Simulation summary

1. Mg2AgAlS4 (Ama2): DFT-PBEsol CBM effective mass 0.23 m_0
2. gamma-MgH2 (Pbcn), +0.8% uniaxial strain along [010]: r2SCAN+D4 CBM effective mass 0.53 m_0
3. C7H5As (Pc): TASK CBM effective mass 2.90 m_0
4. ZrMo₂Se₈ (P3̄m1): TPSS (remark: doubtful: the gap is so narrow that the bands may be inverted) CBM effective mass 0.74 m_0
5. Sn₃Cl₂Br₄ (P3̄m1): rev-vdW-DF2 CBM effective mass 0.53 m_0
6. Pd2SiS6 (C2/m): HSE06+D3(BJ) CBM effective mass 0.73 m_0
7. C5FeS5 (C2/c): rev-vdW-DF2 CBM effective mass 2.98 m_0
8. C₁₈H₄Cl₄N₄S₄ (P1̄): rVV10 (remark: doubtful) CBM effective mass 1.11 m_0
9. Cs2H2Te (C2/c), -1% biaxial strain in the (010) plane: DFT-r2SCAN CBM effective mass 0.57 m_0
10. C7H8N4Te (P21), at 3 GPa: r2SCAN+D3(BJ) (remark: doubtful: the cell isn't fully relaxed) CBM effective mass 2.77 m_0
11. post-aragonite CaCO3 (Pmmn), at 2 GPa: AM05 (remark: doubtful) CBM effective mass 1.90 m_0
12. Ge2H4O2SSe (Pc), at 4 GPa: r2SCAN+D3(BJ) CBM effective mass 0.65 m_0